DFT results

a-SiC₉ (3.299 g/cc) | r2SCAN+rVV10 (remark: a learned potential made the glass; the glass is under strong stress) | scalar pressure P 12.5 GPa